Calculated properties

## Ba₃AsPS₈ in #156
PBEsol+D3(BJ) results
formation energy per atom: -1.45 eV atom⁻¹

## Mg₂Y₂Rh₄SnSi₃ in #8
DFT-HSE06 results
remark: doubtful: it includes the strain energy of another functional's geometry
formation energy per atom: -0.96 eV atom⁻¹

## Zr₃Ti₂Ag in #123
DFT-PBEsol results
formation energy per atom: -0.03 eV atom⁻¹

## LaAt₃ in #63
rVV10 results
formation energy per atom: -1.51 eV atom⁻¹

## Co6NiAgCu4 in Cm
MACE-MPA-0 (machine-learned potential) results
formation energy per atom: 0.18 eV atom⁻¹

## Mg2HgZn2Te5 in Imm2
PET-MAD-S 1.6 (machine-learned potential) results
formation energy per atom: -0.71 eV atom⁻¹

## MgIrGe in P4/nmm
LDA+SOC results
remark: doubtful: it includes the strain energy of another functional's geometry
formation energy per atom: -0.44 eV atom⁻¹

## Sn3Se2S4 in P-1, sheet, 1 layer
r2SCAN+D3(BJ) results
formation energy per atom: -0.46 eV atom⁻¹

## HfZr5Fe8In2 in C2/m
PET-OMat-S (machine-learned potential) results
formation energy per atom: -0.15 eV atom⁻¹

## NbWMo in #107
DFT-HSE06 results
remark: doubtful: it includes the strain energy of another functional's geometry
formation energy per atom: -0.11 eV atom⁻¹

## IrPt₄Ni₇ in #164
TM results
formation energy per atom: -0.01 eV atom⁻¹

## Hf6C3N2O in C2/m
DFT-PBEsol results
formation energy per atom: -1.62 eV atom⁻¹

## B₅P₂AsSb₂ in #5
DFT-r2SCAN results
formation energy per atom: -0.03 eV atom⁻¹

## PbCdSn₂Te₂Se₂ in #47
DFT-PBEsol results
formation energy per atom: -0.34 eV atom⁻¹

## Ta₃NbC₂N₂ in #187
DFT-HSE06 results
remark: doubtful: it includes the strain energy of another functional's geometry
formation energy per atom: -0.77 eV atom⁻¹

## Co₄Pt₅Ni in #123
DFT-HSE06 results
remark: doubtful: it includes the strain energy of another functional's geometry
formation energy per atom: -0.42 eV atom⁻¹